First-principles data

When a neutral Mo-on-Zr antisite (Mo_Zr) (site 2 of 2) in Zr3Nb2MoN6 [P-6m2] (48-atom cell) is calculated with r²SCAN, the density of states within about 0.4 eV of the Fermi level is 0.397 states/eV per atom.
We ran HSE on substitutional Zr (Zr_Na) in body-centered cubic Na (1 in 32) (remark: doubtful: the k-mesh, or the interpolation on it, may be too coarse) and found that its density of states within about 0.4 eV of the Fermi level is 0.570 states/eV per atom.
When Ba6Zn6Ge3SnSi2 [P-62m] is calculated with r²SCAN, the density of states within about 0.4 eV of the Fermi level is 0.293 states/eV per atom and the energy of mixing from Ba2Zn2GeSn and Ba2Zn2GeSi in the P-6m2 structure is -2.611 meV/atom.
We ran r2SCAN-L on vanadium incorporated on the Nb sublattice (site 1 of 3) in Ta5Nb3C2N2 [P3m1] (1 in 12) and found that its density of states within about 0.4 eV of the Fermi level is 0.397 states/eV per atom.
When YbPtBi [F-43m] is calculated with r²SCAN, the density of states within about 0.4 eV of the Fermi level is 5.645 states/eV per atom.
We ran GGA-PBEsol on a neutral In-on-Te antisite (In_Te) in NaCl-type InTe (32-atom cell) and found that its density of states within about 0.4 eV of the Fermi level is 0.392 states/eV per atom.
We ran r²SCAN on a neutral Bi vacancy (V_Bi) in Sc5Ni2Bi [I4/mcm] (32-atom cell) and found that its density of states within about 0.4 eV of the Fermi level is 1.015 states/eV per atom.
We ran OFR2 on ScTeS2 [P21/m] (remark: doubtful) and found that its density of states within about 0.4 eV of the Fermi level is 0.195 states/eV per atom.
When a neutral Ba-on-Ga antisite (Ba_Ga) (11-fold site) in BaNi4Ga6 [P-6m2] (33-atom cell) is calculated with r2SCAN+rVV10, the density of states within about 0.4 eV of the Fermi level is 0.401 states/eV per atom.
We ran GGA-PBEsol on Mg4GaPb [P4/mmm] and found that its density of states within about 0.4 eV of the Fermi level is 0.341 states/eV per atom, its shear modulus (Hill average) is 24.08 GPa, its Young's modulus (Hill average) is 60.51 GPa, its elastic constant C11 is 73.93 GPa, its elastic constant C12 is 20.89 GPa and its elastic constant C13 is 27.96 GPa.
We ran r²SCAN on Ta incorporated on the Mo sublattice (Ta_Mo) in Nb2MoSi2 [P4/mbm] (1 in 6) and found that its density of states within about 0.4 eV of the Fermi level is 0.569 states/eV per atom.
We ran HSE12s on ZrNbCN [Pmm2] and found that its density of states within about 0.4 eV of the Fermi level is 0.270 states/eV per atom.